Simulation summary

At the binary-encounter-Bethe (BEB) theory on Hartree-Fock orbitals with an ωB97M-V threshold level, gaseous TaOF3 (name: trifluorooxotantalum) (remark: not checked against measurements; Hartree-Fock's electronic state may differ from DFT's) shows a σ$_{ion}$ (total, electron impact, 200 eV) of 6.84 Å², a σ$_{ion}$ (total, electron impact, 500 eV) of 4.54 Å² and a σ$_{ion}$ (total, electron impact, 1000 eV) of 2.90 Å².

At the binary-encounter-Bethe (BEB) theory on Hartree-Fock orbitals with an ωB97M-V threshold level, gaseous CrF4 (name: chromium tetrafluoride) (remark: not checked against measurements; its ionization threshold is unsure; Hartree-Fock's electronic state may differ from DFT's) shows a σ$_{ion}$ (total, electron impact, 200 eV) of 6.05 Å², a σ$_{ion}$ (total, electron impact, 500 eV) of 4.19 Å² and a σ$_{ion}$ (total, electron impact, 1000 eV) of 2.72 Å².

At the binary-encounter-Bethe (BEB) theory on Hartree-Fock orbitals with an ωB97M-V threshold level, gaseous H2SO4 (name: sulfuric acid) (remark: not checked against measurements) shows a σ$_{ion}$ (total, electron impact, 200 eV) of 6.93 Å², a σ$_{ion}$ (total, electron impact, 500 eV) of 4.43 Å² and a σ$_{ion}$ (total, electron impact, 1000 eV) of 2.78 Å².

According to binary-encounter-Bethe (BEB) theory on Hartree-Fock orbitals with an ωB97M-V threshold, gaseous ReO3F (name: fluorotrioxorhenium) (remark: not checked against measurements; Hartree-Fock's electronic state may differ from DFT's) has a σ$_{ion}$ (total, electron impact, 200 eV) of 7.14 Å², a σ$_{ion}$ (total, electron impact, 500 eV) of 4.66 Å² and a σ$_{ion}$ (total, electron impact, 1000 eV) of 2.95 Å².

At the binary-encounter-Bethe (BEB) theory on Hartree-Fock orbitals with an ωB97M-V threshold level, gaseous NbF5(OH2) (name: aquapentafluoroniobium) (remark: not checked against measurements; its ionization threshold is unsure; Hartree-Fock's electronic state may differ from DFT's) shows a σ$_{ion}$ (total, electron impact, 200 eV) of 9.18 Å², a σ$_{ion}$ (total, electron impact, 500 eV) of 6.19 Å² and a σ$_{ion}$ (total, electron impact, 1000 eV) of 3.98 Å².

According to binary-encounter-Bethe (BEB) theory on Hartree-Fock orbitals with an ωB97M-V threshold, gaseous CF2 (name: difluorocarbene) (remark: not checked against measurements) has a σ$_{ion}$ (total, electron impact, 200 eV) of 3.21 Å², a σ$_{ion}$ (total, electron impact, 500 eV) of 2.14 Å² and a σ$_{ion}$ (total, electron impact, 1000 eV) of 1.37 Å².

At the binary-encounter-Bethe (BEB) theory on Hartree-Fock orbitals with an ωB97M-V threshold level, gaseous ScF3 (name: scandium trifluoride) (remark: not checked against measurements; Hartree-Fock's electronic state may differ from DFT's) shows a σ$_{ion}$ (total, electron impact, 200 eV) of 5.37 Å², a σ$_{ion}$ (total, electron impact, 500 eV) of 3.62 Å² and a σ$_{ion}$ (total, electron impact, 1000 eV) of 2.32 Å².

According to binary-encounter-Bethe (BEB) theory on Hartree-Fock orbitals with an ωB97M-V threshold, gaseous ClF (name: chlorine monofluoride) (remark: not checked against measurements) has a σ$_{ion}$ (total, electron impact, 200 eV) of 3.41 Å², a σ$_{ion}$ (total, electron impact, 500 eV) of 2.11 Å² and a σ$_{ion}$ (total, electron impact, 1000 eV) of 1.31 Å².

At the binary-encounter-Bethe (BEB) theory on Hartree-Fock orbitals with an ωB97M-V threshold level, gaseous (COF)2 (name: oxalyl fluoride) (remark: not checked against measurements) shows a σ$_{ion}$ (total, electron impact, 200 eV) of 6.23 Å², a σ$_{ion}$ (total, electron impact, 500 eV) of 4.12 Å² and a σ$_{ion}$ (total, electron impact, 1000 eV) of 2.63 Å².

At the binary-encounter-Bethe (BEB) theory on Hartree-Fock orbitals with an ωB97M-V threshold level, gaseous MnO3 (name: manganese trioxide) (remark: not checked against measurements; its ionization threshold is unsure; Hartree-Fock's electronic state may differ from DFT's) shows a σ$_{ion}$ (total, electron impact, 200 eV) of 5.56 Å², a σ$_{ion}$ (total, electron impact, 500 eV) of 3.72 Å² and a σ$_{ion}$ (total, electron impact, 1000 eV) of 2.39 Å².

According to binary-encounter-Bethe (BEB) theory on Hartree-Fock orbitals with an ωB97M-V threshold, gaseous TaF4(NCO) (name: tetrafluoro(isocyanato)tantalum) (remark: not checked against measurements; Hartree-Fock's electronic state may differ from DFT's) has a σ$_{ion}$ (total, electron impact, 200 eV) of 9.56 Å², a σ$_{ion}$ (total, electron impact, 500 eV) of 6.35 Å² and a σ$_{ion}$ (total, electron impact, 1000 eV) of 4.05 Å².

According to binary-encounter-Bethe (BEB) theory on Hartree-Fock orbitals with an ωB97M-V threshold, gaseous W(CF3)F5 (name: pentafluoro(trifluoromethyl)tungsten) (remark: not checked against measurements; its ionization threshold is unsure; Hartree-Fock's electronic state may differ from DFT's) has a σ$_{ion}$ (total, electron impact, 200 eV) of 11.1 Å², a σ$_{ion}$ (total, electron impact, 500 eV) of 7.58 Å² and a σ$_{ion}$ (total, electron impact, 1000 eV) of 4.90 Å².

According to binary-encounter-Bethe (BEB) theory on Hartree-Fock orbitals with an ωB97M-V threshold, gaseous MeCN (name: acetonitrile) (remark: not checked against measurements) has a σ$_{ion}$ (total, electron impact, 200 eV) of 4.66 Å², a σ$_{ion}$ (total, electron impact, 500 eV) of 2.79 Å² and a σ$_{ion}$ (total, electron impact, 1000 eV) of 1.70 Å².

At the binary-encounter-Bethe (BEB) theory on Hartree-Fock orbitals with an ωB97M-V threshold level, gaseous B(CF3)Cl2 (name: dichloro(trifluoromethyl)borane) (remark: not checked against measurements) shows a σ$_{ion}$ (total, electron impact, 200 eV) of 9.35 Å², a σ$_{ion}$ (total, electron impact, 500 eV) of 5.85 Å² and a σ$_{ion}$ (total, electron impact, 1000 eV) of 3.65 Å².

According to binary-encounter-Bethe (BEB) theory on Hartree-Fock orbitals with an ωB97M-V threshold, gaseous TeOF4 (name: tetrafluorooxotellurium) (remark: not checked against measurements) has a σ$_{ion}$ (total, electron impact, 200 eV) of 7.38 Å², a σ$_{ion}$ (total, electron impact, 500 eV) of 4.90 Å² and a σ$_{ion}$ (total, electron impact, 1000 eV) of 3.12 Å².

At the binary-encounter-Bethe (BEB) theory on Hartree-Fock orbitals with an ωB97M-V threshold level, gaseous SnCl2(OH)2 (name: dichlorodihydroxotin) (remark: not checked against measurements) shows a σ$_{ion}$ (total, electron impact, 200 eV) of 9.52 Å², a σ$_{ion}$ (total, electron impact, 500 eV) of 5.66 Å² and a σ$_{ion}$ (total, electron impact, 1000 eV) of 3.45 Å².

At the binary-encounter-Bethe (BEB) theory on Hartree-Fock orbitals with an ωB97M-V threshold level, gaseous ReO3(OH) (name: hydroxotrioxorhenium) (remark: not checked against measurements; Hartree-Fock's electronic state may differ from DFT's) shows a σ$_{ion}$ (total, electron impact, 200 eV) of 7.97 Å², a σ$_{ion}$ (total, electron impact, 500 eV) of 5.10 Å² and a σ$_{ion}$ (total, electron impact, 1000 eV) of 3.20 Å².

According to binary-encounter-Bethe (BEB) theory on Hartree-Fock orbitals with an ωB97M-V threshold, gaseous C2H6 (name: ethane) (remark: not checked against measurements) has a σ$_{ion}$ (total, electron impact, 200 eV) of 4.68 Å², a σ$_{ion}$ (total, electron impact, 500 eV) of 2.72 Å² and a σ$_{ion}$ (total, electron impact, 1000 eV) of 1.64 Å².

According to binary-encounter-Bethe (BEB) theory on Hartree-Fock orbitals with an ωB97M-V threshold, gaseous Si(CF3)4 (name: tetrakis(trifluoromethyl)silane) (remark: not checked against measurements; its ionization threshold is unsure) has a σ$_{ion}$ (total, electron impact, 200 eV) of 16.9 Å², a σ$_{ion}$ (total, electron impact, 500 eV) of 11.5 Å² and a σ$_{ion}$ (total, electron impact, 1000 eV) of 7.41 Å².

According to binary-encounter-Bethe (BEB) theory on Hartree-Fock orbitals with an ωB97M-V threshold, gaseous IrF5 (name: iridium pentafluoride) (remark: not checked against measurements; its ionization threshold is unsure; Hartree-Fock's electronic state may differ from DFT's) has a σ$_{ion}$ (total, electron impact, 200 eV) of 7.83 Å², a σ$_{ion}$ (total, electron impact, 500 eV) of 5.35 Å² and a σ$_{ion}$ (total, electron impact, 1000 eV) of 3.45 Å².

At the binary-encounter-Bethe (BEB) theory on Hartree-Fock orbitals with an ωB97M-V threshold level, gaseous SiH2F2 (name: difluorosilane) (remark: not checked against measurements) shows a σ$_{ion}$ (total, electron impact, 200 eV) of 4.31 Å², a σ$_{ion}$ (total, electron impact, 500 eV) of 2.75 Å² and a σ$_{ion}$ (total, electron impact, 1000 eV) of 1.73 Å².

At the binary-encounter-Bethe (BEB) theory on Hartree-Fock orbitals with an ωB97M-V threshold level, gaseous SiEtF3 (name: ethyltrifluorosilane) (remark: not checked against measurements) shows a σ$_{ion}$ (total, electron impact, 200 eV) of 8.49 Å², a σ$_{ion}$ (total, electron impact, 500 eV) of 5.36 Å² and a σ$_{ion}$ (total, electron impact, 1000 eV) of 3.35 Å².

According to binary-encounter-Bethe (BEB) theory on Hartree-Fock orbitals with an ωB97M-V threshold, gaseous WF5(NCO) (name: pentafluoro(isocyanato)tungsten) (remark: not checked against measurements; Hartree-Fock's electronic state may differ from DFT's) has a σ$_{ion}$ (total, electron impact, 200 eV) of 10.5 Å², a σ$_{ion}$ (total, electron impact, 500 eV) of 7.04 Å² and a σ$_{ion}$ (total, electron impact, 1000 eV) of 4.51 Å².

At the binary-encounter-Bethe (BEB) theory on Hartree-Fock orbitals with an ωB97M-V threshold level, gaseous NbF4Cl (name: chlorotetrafluoroniobium) (remark: not checked against measurements; Hartree-Fock's electronic state may differ from DFT's) shows a σ$_{ion}$ (total, electron impact, 200 eV) of 8.45 Å², a σ$_{ion}$ (total, electron impact, 500 eV) of 5.52 Å² and a σ$_{ion}$ (total, electron impact, 1000 eV) of 3.50 Å².

At the binary-encounter-Bethe (BEB) theory on Hartree-Fock orbitals with an ωB97M-V threshold level, gaseous CH4 (name: methane) (remark: not checked against measurements) shows a σ$_{ion}$ (total, electron impact, 200 eV) of 2.71 Å², a σ$_{ion}$ (total, electron impact, 500 eV) of 1.57 Å² and a σ$_{ion}$ (total, electron impact, 1000 eV) of 0.944 Å².